| formula | symmetry | case | functional | remark | result |
|---|---|---|---|---|---|
| gas-phase reaction [PbMe2]2 → 2 PbMe2 | - | - | a collision-limit estimate on ωB97M(2)//PBE0-D3(BJ) | not checked against measurements | upper bound on log10(k∞/s⁻¹) at 200 °C 11.8; upper bound on log10(k∞/s⁻¹) at 300 °C 12.9 |
| perovskite SrTiO3 with 1 Ba for Sr in 4 formula units | - | (001) film at -3% biaxial strain, space group Cmm2 | PBEsol | not checked against measurements; for one orientation of the dopants | energy of the strained cell relative to the stress-free cell 94.2 meV per formula unit; average in-plane normal stress (positive in tension) -8.6 GPa |
| BP | F-43m | glide on (111) with slip vector 1/2[1-10], on the shuffle plane | HSE06 on r2SCAN geometries | not checked against measurements | unstable stacking-fault energy, relaxed only along the normal 3944 mJ/m² |
| gas-phase addition reaction of WOCl4 with SiH2Cl2 giving W(SiH2ClO)Cl5 | - | - | ωB97X-D3(BJ) | - | reaction entropy ΔS_r (298 K, 1 bar) -159.9 J/(mol K); ΔZPE of reaction 3.6 kJ/mol |
| polar orthorhombic (Pca21) ZrO2 with Ga on 6.25% of the cation sites and Ta on 6.25% of the cation sites | - | stress-free, one quasi-random Zr28Ga2Ta2O64 cell, lowest unconstrained path found for polarization reversal in 32 formula units | HSE06 on r2SCAN+rVV10 geometries | - | calculated band-gap energy (at the transition state) 5.51 eV |
| amorphous InGaZnO_x (In/Ga/Zn molar ratio 5/1/3) | - | O atom (bonded to 3 In and 1 Zn; 3.02 Å from the defect) at an O vacancy (charge +2; the missing O was bonded to 3 In; nearest metals In at 2.1 Å, In at 2.4 Å, In at 2.5 Å, Ga at 3.1 Å and Zn at 3.5 Å) | r²SCAN | not checked against measurements; a learned potential made the glass; without the cell's charged background, about 0.2 eV higher per unit of positive charge; with the core hole its sign may differ | O 1s BE shift (initial state only) vs. mean O BE of the defect-free film 0.18 eV; defect-induced initial-state shift in the O 1s binding energy of the same atom 0.16 eV |
| CH3CO* dissociation to CH3C* + O* at the (0001) surface of ruthenium | - | - | harmonic transition-state theory on RPBE//rev-vdW-DF2 | - | log10 k_f(200 °C) in s⁻¹ 2.3; log10 k_f(300 °C) in s⁻¹ 4.0; log10 k_f(400 °C) in s⁻¹ 5.3; 300 °C reverse rate constant per site at unit coverages, log10(k/s⁻¹) -4.3 |
| the MnP-type NiSi(010) / Si-terminated fluorite NiSi2(111) junction | - | listed from the bottom up, matched at 4:9 surface cells, strained by up to 1.7%, each crystal's close-packed rows turned from the last one's by 13° | RPBE | the same calculation in r2SCAN missed its lab check; an idealized interface | work of adhesion W_ad of the NiSi (lower)/NiSi2 (upper) interface 1.64 J/m^2 |
| a-InGaZnO4 (low density, 5.24 g/cc) | - | O atom (bonded to 2 Ga and 1 Zn; 2.69 Å from the defect) at an O vacancy (charge +2; the missing O was bonded to 1 Ga and 2 Zn; nearest metals Zn at 2.1 Å, Zn at 3.1 Å, Zn at 3.3 Å, Zn at 3.4 Å and In at 3.4 Å) | LAK on r2SCAN geometries | such values missed their lab check; a learned potential made the glass; includes a lasting rearrangement of the glass | C_Q (e²qQ/h) of ¹⁷O 4.60 MHz |
| gas-phase negative ion formation via e⁻ + POF3 → POF2 + F⁻ | - | - | r2SCAN-D4//ωB97X-D3(BJ) | not checked against measurements | minimum energy thermochemically required for the reaction at 0 K 2.59 eV |
| freestanding rutile-type SnO2 (P42/mnm) nanosheet with (100) faces and a thickness of 6 cation layers | - | before adsorption | one-shot HSE06 on r2SCAN+rVV10 orbitals and geometries | not checked against measurements; the k-mesh can miss a band edge | VBM depth below the mean vacuum level of the two faces 9.21 eV |
| bare β-Si3N4(0001) | - | band of the C-H stretch of CH2 bonded to C and N (the 2nd highest in wavenumber of 3 such; 3 modes per cell) at the reacting site after the step Hf(NEtMe)4 → Hf(NEtMe)3* + NEtMe*, 1.5 nm² cell | PBEsol | not checked against measurements; the product may have lower forms; rough, from few k-points | absolute IR intensity A per cell (E ∥ surface, both directions summed) 29 km/mol |